First-principles data

Compound & Space group & Theory & Formation energy [eV/atom] & lab value \\
\hline
palladium zirconium chloride (PdZrCl₆) & C2/m & HSE06+D3 & -1.47 & - \\
M'-TaErO₄ & - & r²SCAN & -3.59 & - \\
Ba-Ir compound BaIr & P6₃/mmc & GGA-PBEsol & -0.15 & - \\
NbSiTe & P4/nmm & vdW-DF3-opt2 & -0.49 & - \\
Zn₄TeCl₆ & F4̄3m & r²SCAN & -1.22 & - \\
Li2MgS2 & P-3m1 & r²SCAN & -1.56 & - \\
rhodium platinum aluminum silicide (RhPtAlSi) & P2₁ & r²SCAN & -0.92 & - \\
Zn3AlAsTe3 & R3m & r2SCAN+rVV10 & -0.50 & - \\
KNaH2 & I41/amd & HSE06+D3 & -0.27 & - \\
MoS3 & P-1 & HSE06+D3 & -0.45 & MoS3 (phase not stated): formation enthalpy = -257.3 kJ/mol (298 K) \\
cobalt scandium oxide (Co₃ScO₆) & C2/m & r²SCAN & -1.92 & - \\
Sr3O2(CN2) & P-3m1 & r²SCAN & -1.95 & - \\
rubidium zirconium vanadium oxide (Rb₂ZrV₂O₈) & P3̄ & r²SCAN & -2.81 & - \\
AcSbTe3Se & P4/nmm & r2SCAN+rVV10 & -0.98 & - \\
silver tantalum oxide (AgTaO₃) & Cc & r²SCAN & -2.18 & - \\
SrPtAs & P-6m2 & r2SCAN+rVV10 & -1.14 & - \\